{"compound": "Si3H8* + Br* → SiH3SiH2SiH2* + HBr* on Si-terminated NbSi2(10-12)", "method": "optB88-vdW//rev-vdW-DF2", "remark": "not checked against measurements", "reaction energy (each species adsorbed separately) [eV]": 0.81}
{"compound": "the gas-phase dissociative electron attachment e⁻ + GaMe2(OMe) → GaMe2 + OCH3⁻", "method": "ωB97M-V//ωB97X-D3(BJ)", "remark": "not checked against measurements", "thermochemical threshold energy at 0 K [eV]": 2.56}
{"compound": "a-GaZnO (Ga:Zn = 1:2)", "system": "O vacancy holding one H (charge 0; with one electron trapped on metals)", "method": "LAK on r2SCAN geometries", "remark": "not checked against measurements; a learned potential made the glass; such forms are almost never the stable ones; some sites may ionize in a larger cell", "standard deviation of the whole ESR pattern from In, Ga and H hyperfine splittings (mean over 10 sites) [mT]": 69.5, "standard deviation of the whole ESR pattern from In, Ga and H hyperfine splittings (lowest of 10 sites) [mT]": 1.8, "standard deviation of the whole ESR pattern from In, Ga and H hyperfine splittings (highest of 10 sites) [mT]": 131.1, "scatter (1σ) of the standard deviation of the whole ESR pattern from In, Ga and H hyperfine splittings (over 10 sites) [mT]": 44.4}
{"compound": "a-Al2O3 slab with 7.2 surface OH per nm²", "system": "reaction [C2H5O]* + Mo(PhEt)2 → [C2H5O]Mo(PhEt)* + PhEt (Mo(PhEt)2 = bis(ethylbenzene)molybdenum) at a full inhibitor layer of ethanol (bound by EtOH + OH* → C2H5O* + H2O; 5.4 per nm²), 1.11 nm² supercell", "method": "r2SCAN+rVV10", "remark": "not checked against measurements; one patch of a glass that a learned potential made; the separated products may be too high; the slab has a lower form", "reaction energy (from the separated reactants to the separated products) [eV]": 2.13}
{"compound": "gas-phase oxidative addition Ru(CH3)Cp(CO) + HCl → RuH(CH3)CpCl(CO)", "method": "PW6B95-D3(BJ)//ωB97X-D3(BJ)", "remark": "the same calculation in ωB97M-V missed its lab check on transition metals' reaction enthalpies; a species has a lower, rearranged form", "reaction enthalpy at 298 K [kJ/mol]": -89.6}
{"compound": "α-cristobalite SiO2(101) with 4.9 ≡Si-OH per nm² (one OH per surface Si bearing it)", "system": "etch step H(g) → H (on its neighbour O), with none of the surface's bonds parted (the first reaction of H• near the Si-O back bond of (*O)2(*S)SiF; S in place of one of the site's O neighbours), 1.63 nm² surface cell", "method": "r2SCAN+rVV10", "remark": "not checked against measurements", "adsorption energy before reaction (negative if bound) [eV]": -0.08, "reaction energy (from the separated reactants to the product) [eV]": 0.72}
{"compound": "Si(OSiH3)2(OH)-OSiH3 + 2 HF reaction (aqueous, Si-O cleavage, SiO2 cluster model)", "system": "associative route in 1 M pre-associated etchant with 3 extra explicit solvent waters", "method": "ωB97M-V/SMD//B3LYP-D4", "remark": "this method missed its lab check", "gas-phase electronic part of the Gibbs energy barrier at 25 °C [kJ/mol]": -16.3, "continuum solvation part of the Gibbs energy barrier at 25 °C [kJ/mol]": 2.0, "zero-point part of the Gibbs energy barrier at 25 °C [kJ/mol]": 14.9, "thermal enthalpy part of the Gibbs energy barrier at 25 °C [kJ/mol]": -3.9, "entropic (-TΔS) part of the Gibbs energy barrier at 25 °C [kJ/mol]": 66.7}
{"compound": "antiparallel bilayer of MgCl2 on H-MoTe2 in AbA CbA stacking", "system": "anion positions in capital letters, lowest plane first, strained to remove the lattice mismatch", "method": "rev-vdW-DF2", "remark": "not checked against measurements", "electrostatic potential step (vacuum above minus below) [mV]": 189.1, "interlayer shear mode of rigid layers [cm-1]": 14.2, "interlayer breathing mode of rigid layers [cm-1]": 33.0}
{"compound": "reaction Ni(iPr-amd)2(g) + Si2H6(g) → NiSi2(s) + 2 CH3CH(CH3)NCCH2(g) + 2 CH3CN(g) + C2H2(g) + 7 H2(g)", "system": "iPr-amd: N,N'-diisopropylacetamidinate", "method": "r2SCAN+rVV10//rev-vdW-DF2", "remark": "this method missed its lab check, putting depositions too far uphill", "electronic reaction energy [eV]": 7.97, "reaction free energy with each gas at 1 bar (200 °C) [eV]": -0.28, "reaction free energy with each gas at 1 bar (300 °C) [eV]": -1.70, "reaction free energy with each gas at 1 bar (400 °C) [eV]": -3.14}
{"compound": "gas-phase dissociative electron attachment e⁻ + 2-C4F8 → CF3CFCFCF2⁻ + F", "system": "parent molecule: (E)-octafluoro-2-butene", "method": "ωB97M-V//ωB97X-D3(BJ)", "remark": "not checked against measurements", "thermochemical threshold energy at 0 K [eV]": 2.77}
{"compound": "B in hcp Ru at the symmetric tilt grain boundary with boundary plane (10-11) and rotation axis [1-210]", "system": "solute concentration at the boundary of 1 atom/0.66 nm²", "method": "r2SCAN", "remark": "not checked against measurements", "free-surface segregation energy from an interstitial site in bulk Ru (negative if bound) (solute at its most stable site on either fracture surface) [eV]": -2.28}
{"compound": "β-Si3N4(0001) with 6.0 F and 6.0 NH per nm²", "system": "etch step (*N)2(*NH)SiF + HF(g) + H2O(g) → (*N)2SiF2···*NH2 + H2O(g) (HF adding across the Si-N back bond (to *NH), with H2O as the proton's relay), 1.50 nm² cell", "method": "HSE06-D3(BJ)//r2SCAN+rVV10 with a ωB97M-V cluster correction", "remark": "r2SCAN+rVV10 missed its lab check on barriers", "activation barrier (from the adsorbed state) [eV]": 1.46, "transition-state energy (relative to the separated reactants) [eV]": 0.58, "reverse barrier (from the adsorbed products) [eV]": 0.57}